| crystal | symmetry | system | theory | remark | result |
|---|---|---|---|---|---|
| ISe₈Ta₂ | I422, No. 97 | cell and coordinates from the r²SCAN meta-GGA | PBEsol | without dispersion, so weakly bound layers or chains may lie too far apart | ballistic-limit conductance per cross-sectional area, current crossing the (001) plane 0.114 ×10¹⁵ S/m²; ballistic-limit conductance per cross-sectional area, current crossing the (100) plane 0.0109 ×10¹⁵ S/m²; ballistic-limit conductance per cross-sectional area, current crossing the (110) plane 0.0118 ×10¹⁵ S/m²; ballistic-limit conductance per cross-sectional area, current crossing the (101) plane 0.0688 ×10¹⁵ S/m²; ballistic-limit conductance per cross-sectional area, current crossing the (111) plane 0.0538 ×10¹⁵ S/m² |
| LaPdCd2 | Cmcm | r2SCAN structure, axes a < c < b | r2SCAN | - | ballistic-limit conductance per cross-sectional area, current crossing the (001) plane 0.306 ×10¹⁵ S/m²; ballistic-limit conductance per cross-sectional area, current crossing the (100) plane 0.444 ×10¹⁵ S/m²; ballistic-limit conductance per cross-sectional area, current crossing the (010) plane 0.218 ×10¹⁵ S/m²; ballistic-limit conductance per cross-sectional area, current crossing the (110) plane 0.422 ×10¹⁵ S/m²; ballistic-limit conductance per cross-sectional area, current crossing the (101) plane 0.421 ×10¹⁵ S/m²; ballistic-limit conductance per cross-sectional area, current crossing the (011) plane 0.286 ×10¹⁵ S/m² |
| Ga₄Nb₅ | P6₃/mcm, No. 193 | cell and coordinates from the r²SCAN meta-GGA | LAK | - | ballistic-limit conductance per cross-sectional area, current crossing the (0001) plane 0.297 ×10¹⁵ S/m²; ballistic-limit conductance per cross-sectional area, current crossing the (10-10) plane 0.262 ×10¹⁵ S/m²; ballistic-limit conductance per cross-sectional area, current crossing the (11-20) plane 0.262 ×10¹⁵ S/m²; ballistic-limit conductance per cross-sectional area, current crossing the (10-11) plane 0.294 ×10¹⁵ S/m² |
| LaTe3 | Cmcm | r2SCAN structure, axes a < c < b | PBEsol | without dispersion, so weakly bound layers or chains may lie too far apart | ballistic-limit conductance per cross-sectional area, current crossing the (001) plane 0.472 ×10¹⁵ S/m²; ballistic-limit conductance per cross-sectional area, current crossing the (100) plane 0.471 ×10¹⁵ S/m²; ballistic-limit conductance per cross-sectional area, current crossing the (010) plane 0.0228 ×10¹⁵ S/m²; ballistic-limit conductance per cross-sectional area, current crossing the (110) plane 0.465 ×10¹⁵ S/m²; ballistic-limit conductance per cross-sectional area, current crossing the (101) plane 0.393 ×10¹⁵ S/m²; ballistic-limit conductance per cross-sectional area, current crossing the (011) plane 0.465 ×10¹⁵ S/m² |
| C14 YOs2 | P63/mmc | r2SCAN structure | LAK | - | ballistic-limit conductance per cross-sectional area, current crossing the (0001) plane 0.778 ×10¹⁵ S/m²; ballistic-limit conductance per cross-sectional area, current crossing the (10-10) plane 0.595 ×10¹⁵ S/m²; ballistic-limit conductance per cross-sectional area, current crossing the (11-20) plane 0.605 ×10¹⁵ S/m²; ballistic-limit conductance per cross-sectional area, current crossing the (10-11) plane 0.693 ×10¹⁵ S/m² |
| CaIn₂Pd | Cmcm, No. 63 | r²SCAN meta-GGA geometry, axes labelled b, c, a from longest to shortest | PBEsol | - | ballistic-limit conductance per cross-sectional area, current crossing the (111) plane 0.494 ×10¹⁵ S/m² |
| B₆Ca₃Rh₈ | Fmmm, No. 69 | structure optimized with r2SCAN, axes chosen so that c > b > a | LAK | - | ballistic-limit conductance per cross-sectional area, current crossing the (111) plane 0.344 ×10¹⁵ S/m² |
| B2 RuTi | Pm-3m, No. 221 | cell and coordinates from the r²SCAN meta-GGA | HSE06 | - | ballistic-limit conductance per cross-sectional area, current crossing the (001) plane 0.346 ×10¹⁵ S/m²; ballistic-limit conductance per cross-sectional area, current crossing the (110) plane 0.341 ×10¹⁵ S/m²; ballistic-limit conductance per cross-sectional area, current crossing the (111) plane 0.344 ×10¹⁵ S/m² |